CaFeNiSi₂ [I4̄m2], (100) facet, slab thickness = 9.7 Å / GGA-PBEsol / vacuum work function 4.1 eV
MnNi₂Ga₃ [P4/mmm], (110) facet, slab thickness = 7.7 Å / GGA-PBEsol / surface energy 1.5 J/m2
CaRu2GeAs [I4mm], (100) surface, 4.2 Å film / r2SCAN+rVV10 (remark: doubtful: it includes the strain energy of another functional's geometry) / surface energy 1.8 J/m2
TiTaNbCo₉ [Amm2], neutral V_Co (next to 8 Co, 1 Nb, 1 Ta and 2 Ti), pure-element reservoirs, 24-atom supercell / rMS-RPBEl (remark: doubtful: it includes the strain energy of another functional's geometry) / defect formation enthalpy ΔH_f 2.4 eV
Ni7Zn [Fm-3m], neutral Zn-on-Ni antisite (next to 10 Ni and 2 Zn), 32-atom cell / r²SCAN / electronic density of states near the Fermi level (within about 0.4 eV) 0.959 states/eV per atom / spin polarization around the Fermi energy -62.95 % / net spin magnetic moment per cell 15.61 μB / maximum atom-resolved spin moment 0.763 μB
Sr₂RuZnO₆ [I4/m], neutral V_Zn, pure-element reservoirs, 40-atom supercell / GAM (remark: doubtful: it includes the strain energy of another functional's geometry) / defect formation enthalpy ΔH_f 3.6 eV
beta-RbSiH₃, (110) facet, slab thickness = 14.0 Å / LDA / E_vac − E_VBM 4.2 eV
AgIn₅ [Cmmm], (010) facet, slab thickness = 13.1 Å / GGA-PBEsol / surface energy 0.4 J/m2
cubic BaSnO₃ [Pm3̄m], Lu_Ba, 1 out of 8 / HSE / theoretical largest gap near E_F 2.313 eV / theoretical energy gap between occupied and unoccupied states 0.000 eV [measured: BaSnO3 (cubic perovskite, Pm-3m): band gap 2.99 eV (single crystal, 298 K, indirect, melt-grown, undoped, optical absorption)]
Au₂ZnAt₄ [I4̄2m], (101) facet, slab thickness = 17.1 Å / TASK / E_vac − E_VBM 5.1 eV
ScZnVO₄ [Imma], S_O (next to 2 Sc, 1 V and 1 Zn), 1 out of 16 / r²SCAN / spin polarization around the Fermi energy 99.96 % / net spin magnetic moment per cell 8 μB / maximum atom-resolved spin moment 1.666 μB
CaNiGa6 [P4/mmm], neutral Ga vacancy (9-fold site), 32-atom cell, from the pure elements / MACE-MPA-0 (machine-learned potential) / defect formation enthalpy ΔH_f 1.1 eV
LiTaIrAl [F4̄3m] / LDA (remark: doubtful) / relative permittivity ε_r (electronic contribution, averaged over directions) 21.54 / isotropically averaged refractive index n(λ → ∞) 4.641
ordered Ir₃In₀.₅Al₀.₅ [P4/mmm], Pd_Ir (next to 4 In and 8 Ir), 1 out of 24 / r2SCAN+rVV10 / electronic density of states near the Fermi level (within about 0.4 eV) 0.906 states/eV per atom
LaNi2In [R-3m] / SevenNet-0 (machine-learned potential) / polycrystalline shear modulus in the Voigt-Reuss-Hill approximation 24.39 GPa / polycrystalline Young's modulus (Hill) 65.46 GPa / c11 124.5 GPa / c12 69.30 GPa / c13 45.80 GPa / c33 79.17 GPa
ScSbSe₂Te [Cm] / HSE06+D3 / average spacing between neighboring layers 9.872 Å
Rb₂TaSCl₅ [I4mm], neutral V_Ta, 36 atoms/cell / SCAN+rVV10 / net spin magnetic moment per cell 1.001 μB / maximum atom-resolved spin moment 0.355 μB
KIrS₂ [P3̄m1], (112̄0) facet, slab thickness = 3.7 Å / MS-PBEl / E_vac − E_CBM 2.6 eV
V5B2P [I4/mcm], neutral P-on-V antisite (14-fold site), 32-atom cell / HSE12s / electronic density of states near the Fermi level (within about 0.4 eV) 0.329 states/eV per atom
Hf₃PtS₈, neutral V_S (site 1 of 4) in a sheet, pure-element reservoirs, 36-atom supercell / GGA-PBEsol / defect formation enthalpy ΔH_f 1.7 eV
SrAuBi [F4̄3m], neutral Bi_Au, 24 atoms/cell / AM05 / electronic density of states near the Fermi level (within about 0.4 eV) 0.329 states/eV per atom
ordered Cs₀.₈K₀.₂H [R3̄m], (112̄0) facet, slab thickness = 6.5 Å / GGA-PBEsol / surface energy 0.2 J/m2
ScInGaN₃ [P3m1], Zr_Sc (site 2 of 2), 1 out of 6 / HISS / theoretical largest gap near E_F 2.426 eV / theoretical energy gap between occupied and unoccupied states 0.000 eV
Ag₄CuIn₃ [P3m1], (112̄0) facet, slab thickness = 4.6 Å / HSE (remark: doubtful: it includes the strain energy of another functional's geometry) / surface energy 0.7 J/m2
La₅IrGa₂ [Pbam], (100) facet, slab thickness = 7.9 Å / HSE12s / theoretical band gap E_g 0.0 eV
Ba₅Al₆ [P6̄m2], Rb_Ba (5-fold site), 1 out of 15 / HSE03 / electronic density of states near the Fermi level (within about 0.4 eV) 0.568 states/eV per atom
KAuSe [Cmcm] / GW (G0W0@HSE06) / theoretical largest gap near E_F 3.119 eV / theoretical energy gap between occupied and unoccupied states 3.119 eV
LaZnAsN [P6₃mc], (112̄0) facet, slab thickness = 10.0 Å / GAM / vacuum work function 4.0 eV
Fr₂Ni₃Te₄ [Fmmm] / r²SCAN / E_f -0.5 eV/atom
Ta₄WC₅ [C2/m], (100) facet, slab thickness = 9.0 Å / r²SCAN / electronic density of states near the Fermi level (within about 0.2 eV) 0.375 states/eV per atom
In₈N₃P₂As₃ [Pm], neutral V_P (site 2 of 2), pure-element reservoirs, 32-atom supercell / GGA-PBEsol (remark: doubtful) / defect formation enthalpy ΔH_f 1.2 eV
NbC [P6₃/mmc], Ta_Nb (site 1 of 2), 1 out of 24 / HSE / electronic density of states near the Fermi level (within about 0.4 eV) 0.319 states/eV per atom